Task: estimate the HISS + transition-state theory with r²SCAN prefactors result for H_i defect in amorphous In-Ga oxide, cation ratio In:Ga = 1:1 (mean over sites) (remark: a learned potential made the glass; not checked against measurements; leaves out hops that are too fast for the theory, which lowers the mean).
Answer: log10 proton-transfer rate constant (s⁻¹) at 400 °C, O–H···O → O···H–O, lowest-barrier hop, q = +1 7.4

Task: estimate the HISS + transition-state theory with r²SCAN prefactors result for oxygen interstitial in a-In2O3 (mean over sites) (remark: a learned potential made the glass; not checked against measurements; it may sooner change its charge at most sites; a lower hop is often missed).
Answer: log10 of the lowest-barrier hop rate per second, charge 0, O-O bond passing to another pair of O, at 100 °C -9.6, log10 of the lowest-barrier hop rate per second, charge 0, O-O bond passing to another pair of O, at 250 °C -3.2 and log10 of the lowest-barrier hop rate per second, charge 0, O-O bond passing to another pair of O, at 400 °C 0.4

Task: estimate the HSE06 (relaxed in HSE06) + transition-state theory with r²SCAN prefactors result for F interstitial in amorphous InGaZnO4 (cooling rate 3 K/ps) (mean over sites) (remark: a learned potential made the glass; not checked against measurements; a lower hop is often missed; one hop doesn't show how mobile it is).
Answer: log10 ν for the lowest-barrier F move to another site, ν in s⁻¹, q = -1, at 100 °C 0.1, log10 ν for the lowest-barrier F move to another site, ν in s⁻¹, q = -1, at 250 °C 3.8 and log10 ν for the lowest-barrier F move to another site, ν in s⁻¹, q = -1, at 400 °C 5.8

Task: estimate the HISS + transition-state theory with r²SCAN prefactors result for an interstitial H2 molecule in amorphous In-Ga-Zn oxide (In:Ga:Zn = 3:2:1) (mean over sites beside voids) (remark: a learned potential made the glass; not checked against measurements).
Answer: lg of the lowest-barrier H2 hop rate in s⁻¹ at 100 °C and charge 0 -0.7, lg of the lowest-barrier H2 hop rate in s⁻¹ at 250 °C and charge 0 3.1 and lg of the lowest-barrier H2 hop rate in s⁻¹ at 400 °C and charge 0 5.2